{"formula": "orthorhombic AgPS(100)", "sg": "Pnma, no. 62", "case": "11.8 Å thick film", "xc": "HISS", "ionization potential (IP) [eV]": 5.28}
{"formula": "rhombohedral Na₂WO₄ (disodium tungstate)", "sg": "R3̄, no. 148", "experimental value": "Na2WO4 (Fd-3m): static permittivity 5.6 (ceramic, microwave frequency)", "xc": "DFT-PBEsol", "total (electronic + ionic) dielectric constant": 4.3}
{"formula": "L12 NbIr₃", "case": "W at the Nb position, 1 in every 8 substituted", "xc": "vdW-DF-cx", "N(E) within ~0.4 eV of EF [states/eV per atom]": 0.426}
{"formula": "orthorhombic GaSF", "sg": "Pnnm, no. 58", "case": "Sb at the S position, 1 in every 8 substituted", "xc": "rVV10", "remark": "doubtful: the moment doesn't fit the electron count, so bands are partly filled on this k-mesh", "net spin magnetization integrated over the cell [μB]": 0.778, "largest on-site spin moment [μB]": 0.165}
{"formula": "RbTiSe2", "sg": "C2/c", "case": "(001) surface, 11.0 Å film", "xc": "DFT (r2SCAN)", "γ_surf [J m-2]": 0.64}
{"formula": "γ-tellurium dioxide(100)", "sg": "P2₁2₁2₁, no. 19", "case": "4.3 Å thick film", "xc": "hybrid DFT (HSE06)", "E_vac − E_CBM [eV]": 2.01}
{"formula": "monoclinic Ti₂MnTe₆", "sg": "C2/m, no. 12", "case": "freestanding sheet, 1L", "xc": "TM", "remark": "doubtful: it includes the strain energy of another functional's geometry", "formation energy from the elements [eV/atom]": -0.53}
{"formula": "trigonal Hf₃S₄Te₂", "sg": "P3m1, no. 156", "case": "Ta at the Hf position (site 2 of 3), 1 in every 12 substituted", "xc": "r2SCAN+D3(BJ)-ATM", "substitution energy [eV]": 2.60}
{"formula": "cubic DyS (dysprosium monosulfide)", "sg": "Fm3̄m, no. 225", "xc": "r2SCAN+SOC", "remark": "not the ground state", "net spin moment [Bohr magnetons per atom]": 2.21}
{"formula": "orthorhombic SrPtAuAl₅(100)", "sg": "Imm2, no. 44", "case": "10.3 Å thick film", "xc": "MS0", "work function φ [eV]": 4.08}
{"formula": "rhombohedral Ti₂InS", "sg": "R3̄m, no. 166", "case": "Zr at the Ti position, 1 in every 14 substituted", "xc": "DFT-PBEsol", "N(E) within ~0.4 eV of EF [states/eV per atom]": 0.783}
{"formula": "Pb₃S₂I₂", "case": "film with its surfaces parallel to the (110) planes, ≈12-Å-thick layer with the outermost Pb substituted by Ge, indices in the ordered crystal's lattice basis", "xc": "DFT (r2SCAN)", "ionization potential (IP) [eV]": 5.88}
{"formula": "trigonal Pt₂ZnGe₂(112̄0)", "sg": "P3̄m1, no. 164", "case": "8.6 Å thick film", "xc": "hybrid DFT (HSE06)", "remark": "doubtful: it includes the strain energy of another functional's geometry", "γ_surf [J m-2]": 0.75}
{"formula": "orthorhombic Au₃InSb₂", "sg": "Cmcm, no. 63", "xc": "rSCAN", "remark": "doubtful: it includes the strain energy of another functional's geometry", "formation energy from the elements [eV/atom]": -0.09}
{"formula": "triclinic Ru₂Al₁₁Pb", "sg": "P1, no. 1", "case": "intermediate pair configuration", "xc": "DFT-PBEsol", "remark": "doubtful: the reference from which the result counts may be unsound", "E(pair) − E(isolated defects) [eV]": -0.182}
{"formula": "monoclinic Co₃Ni₄Al₇", "sg": "Pm, no. 6", "case": "neutral Co monovacancy (site 2 of 3), 28-atom supercell", "xc": "r2SCAN+rVV10", "N(E) within ~0.4 eV of EF [states/eV per atom]": 0.491}
{"formula": "monoclinic HfTe₅ (hafnium pentatelluride)", "sg": "Cm, no. 8", "case": "freestanding sheet, layer count 3", "xc": "DFT (LDA)", "remark": "doubtful", "work function φ [eV]": 4.68}
{"formula": "rhombohedral Hf₂S₃", "sg": "R3̄, no. 148", "case": "neutral S monovacancy, 30-atom supercell", "xc": "hybrid DFT (HSE06)", "N(E) within ~0.4 eV of EF [states/eV per atom]": 0.308}
{"formula": "monoclinic ordered In₀.₇₅Ga₀.₂₅As", "sg": "Pm, no. 6", "case": "neutral As self-interstitial, supercell size: 32 atoms, reference: pure elements", "xc": "DFT (LDA)", "remark": "doubtful: it includes the strain energy of another functional's geometry", "E_form [eV]": 1.86}
{"formula": "monoclinic Hf₆C₅O(010)", "sg": "C2/m, no. 12", "case": "4.9 Å thick film", "xc": "r2SCAN+D3(BJ)-ATM", "γ_surf [J m-2]": 4.62}
{"formula": "trigonal In₂Ga₄As₃Sb₃(101̄0)", "sg": "P31m, no. 157", "case": "6.4 Å thick film", "xc": "DFT (r2SCAN)", "ionization potential (IP) [eV]": 5.21}
{"formula": "MgSc2Ir", "sg": "Fm-3m", "case": "Hf substituting for Sc, 1 in 16", "xc": "DFT (r2SCAN)", "N(E) within ~0.4 eV of EF [states/eV per atom]": 0.614}
{"formula": "rock-salt zirconium monocarbide", "case": "Ce at the Zr position, 1 in every 16 substituted", "xc": "DFT (r2SCAN)", "N(E) within ~0.4 eV of EF [states/eV per atom]": 0.162}
{"formula": "NdH3O3", "sg": "P63/m", "case": "neutral Nd vacancy, 28-atom cell, from the pure elements", "xc": "SevenNet-l3i5 (machine-learned potential)", "E_form [eV]": 12.98}
{"formula": "La5Ir2Zn5", "case": "(100) film, about 12 Å thick (on the ordered crystal's own axes), with Sc for the outermost La", "xc": "DFT-PBEsol", "average nearest-neighbor distance ⟨dNN⟩ [Å]": 2.662, "separation of the outermost nuclei along the surface normal [Å]": 10.41, "separation between a replacement atom and the closest atom in the rest of the thin film [Å]": 2.603}
{"formula": "HfAs", "sg": "R3m", "xc": "WC", "N(E) within ~0.4 eV of EF [states/eV per atom]": 0.297}
{"formula": "monoclinic Pd₂NiAu₃Sn₆(110)", "sg": "C2/m, no. 12", "case": "12.1 Å thick film", "xc": "SOGGA", "work function φ [eV]": 4.36}
{"formula": "monoclinic Ta₂PtPd₄", "sg": "C2/m, no. 12", "xc": "hybrid DFT (HSE06)", "N(E) within ~0.2 eV of EF [states/eV per atom]": 0.342}
{"formula": "orthorhombic FeNi₆", "sg": "Immm, no. 71", "xc": "DFT-PBEsol", "formation energy from the elements [eV/atom]": -0.03}
{"formula": "trigonal La₂Ir₆Zn", "sg": "P3̄m1, no. 164", "xc": "hybrid DFT (HSE06)", "N(E) within ~0.4 eV of EF [states/eV per atom]": 0.433}
{"formula": "monoclinic MgPb₄S₅", "sg": "C2/m, no. 12", "case": "Sb at the Pb position (site 1 of 2), 1 in every 12 substituted", "xc": "PET-OMAD-S (machine-learned potential)", "substitution energy [eV]": 0.92}
{"formula": "rhombohedral ordered AlP₀.₆As₀.₂Sb₀.₂", "sg": "R3m, no. 160", "xc": "DFT (LDA)", "remark": "doubtful: it includes the strain energy of another functional's geometry", "formation energy from the elements [eV/atom]": -0.43}